With HSE12s, we obtain for ZrCoNiIn [F-43m] a cell volume per atom of 15.9 Å3/atom.
With vdW-DF3-opt2, we obtain for monoclinic ZrTeSe [Cm] a cell volume per atom of 24.1 Å3/atom.
Calculations on hexagonal NaSe [P63/mmc] with DFT (r2SCAN) yield a cell volume per atom of 25.3 Å3/atom.
With DFT-PBEsol, we obtain for monoclinic ScAlNa2TeSe3 [C2/m] a cell volume per atom of 23.3 Å3/atom.
With DFT (r2SCAN), we obtain for tetragonal ordered Pd5Zn0.75Cd0.25 [I4/mmm] a cell volume per atom of 14.9 Å3/atom.
With rVV10, we obtain for orthorhombic La4HF3Cl8 [Imm2] a cell volume per atom of 23.7 Å3/atom.
Calculations on monoclinic InCaO2Cl [C2/m] with MACE-MPA-0+D3(BJ) (machine-learned potential) yield a cell volume per atom of 18.2 Å3/atom.
Calculations on monoclinic RhNi5Pt4Co4 [Pm] with SevenNet-l3i5 (machine-learned potential) yield a cell volume per atom of 12.8 Å3/atom.
With DFT (r2SCAN), we obtain for orthorhombic BiNb4Zr4Sb3 [Amm2] a cell volume per atom of 21.5 Å3/atom.
With DFT (r2SCAN), we obtain for hexagonal VGe2 [P6222] a cell volume per atom of 14.4 Å3/atom.
With MACE-MPA-0 (machine-learned potential), we obtain for monoclinic Sn3Mn2O8 [C2/m] a cell volume per atom of 13.5 Å3/atom.
Calculations on rhombohedral V6Ta7 [R-3m] with DFT (r2SCAN) yield a cell volume per atom of 16.0 Å3/atom.